First-principles data

According to RPBE//rev-vdW-DF2, the reaction Hf(N(CH3)2)CpN* → HfCpN* + N(CH3)2* on Hf/N-terminated HfN(100) (remark: this method puts whole depositions too far uphill) has a Δ_rE for separately adsorbed species of 0.56 eV.
At the rev-vdW-DF2 level, the surface reaction CH3OH_ads → CH3_ads + OH_ads on Ir(111) with a Cl precoverage of 7.8 × 10¹⁴ atoms/cm² (supercell area of 1.03 nm²) (remark: not checked against measurements; the layer rearranges into a higher form than its reference, and a lower one may exist; the search may have missed a lower arrangement of the layer) shows a Δ_rE for separately adsorbed species of 0.64 eV.
At the optB88-vdW//rev-vdW-DF2 level, Si3H8* scission to SiH3SiH2SiH2* + H* on Si-terminated PtSi (011) (axis convention b < a < c) precovered by 6.3 Cl nm⁻² (supercell area of 1.58 nm²) (remark: not checked against measurements; the surface itself rearranges) shows a Δ_rE for separately adsorbed species of 0.41 eV.
At the rev-vdW-DF2 level, surface decomposition of SiF2I* to SiFI* + F* on the Si termination of Mo5Si3(110) (remark: not checked against measurements) shows a Δ_rE for separately adsorbed species of 0.06 eV.